- Ba3OS2 in P-3m1: MS0 mean electron mass 0.48 electron masses
- K3RbBeP2 in R3m: DFT (PBEsol) mean electron mass 0.30 electron masses
- PbCd2S3 in Imm2: MGGAC mean electron mass 0.65 electron masses
- Cs2NaAlBr6 in Fm-3m: DFT (r2SCAN) mean electron mass 0.37 electron masses
- HfZrPt2S8 in C2/m: vdW-DF (remark: doubtful) mean electron mass 0.57 electron masses
- Sr2RuH6 in Fm-3m: DFT (PBEsol) mean electron mass 0.70 electron masses
- CsKNa2S2 in P4mm: DFT (r2SCAN) mean electron mass 0.32 electron masses
- InAl4PSb4 in I-4: optB86b-vdW (remark: doubtful) mean electron mass 0.09 electron masses
- LiGaSe2 in P-4m2: PBEsol+D3(BJ) mean electron mass 0.15 electron masses
- NaCuHgSiS4 in I-4: hybrid DFT (HSE06) mean electron mass 0.24 electron masses
- Mg2CdZnO4 in R3m: DFT (LDA) mean electron mass 0.26 electron masses
- SnGeSi4 in P3m1: LAK mean electron mass 0.30 electron masses
- Ge4SSe2Te in R3m: hybrid DFT (HSE06) mean electron mass 0.23 electron masses
- Sr2YLuAg2Se6 in Cm: DFT (r2SCAN) mean electron mass 0.41 electron masses
- Mg2TiSnO6 in R3: DFT (r2SCAN) (remark: doubtful) mean electron mass 1.19 electron masses
- Cd4MgHgSe5Te in Cm: DFT (PBEsol) mean electron mass 0.05 electron masses